Calculated properties

Compound	Symmetry	System	Functional	Result
PbCd2Te3	Pmn21	neutral Pb vacancy, 24-atom cell, from the pure elements	PBEsol	defect formation enthalpy ΔH_f 1.93 eV
ZnSnPAs	I212121	Au substituting for Zn, 1 in 8	optB86b-vdW	computed HOMO-LUMO gap 0.000 eV
Au₂Al	I4₁/amd, tetragonal	(001) surface, 5.7 Å thick layer	PBEsol	E_vac − E_F 4.91 eV
Cd₂Hg₃ZnSe₆	P3m1, trigonal	neutral Liᵢ center, supercell size: 36 atoms, reference: pure elements	MACE-MPA-0 (machine-learned potential)	defect formation enthalpy ΔH_f -0.86 eV